{"formula": "unsupported 6-cation-layer HfO2 (001) slab cleaved from the monoclinic P21/c phase", "case": "2×1 cell, bare, doped with 1 La for Hf and 1 F for O per 53 Å² cell, dopants in the second cation layer", "xc": "r2SCAN+rVV10", "remark": "not checked against measurements; includes a lasting rearrangement of the host; the k-mesh can miss a band edge", "dopant-side surface ionization potential [eV]": 7.49, "IP (far surface) [eV]": 7.25, "electron affinity χ on the dopant side [eV]": 3.46, "electron affinity χ on the far side of the film [eV]": 3.22, "calculated bandgap (counting any surface states) [eV]": 4.03}
{"formula": "a free-standing (-111) film of 6 cation layers cut from monoclinic (P21/c) Hf0.5Zr0.5O2", "case": "Hf and Zr in alternate planes, bare, doped with 2 In for Hf and 1 O vacancy per 44 Å² cell, dopants in the outermost cation layer", "xc": "r2SCAN+rVV10", "remark": "not checked against measurements; the k-mesh can miss a band edge", "dopant-side surface ionization potential [eV]": 6.25, "IP (far surface) [eV]": 6.83, "electron affinity χ on the dopant side [eV]": 3.27, "electron affinity χ on the far side of the film [eV]": 3.86, "calculated bandgap (counting any surface states) [eV]": 2.98}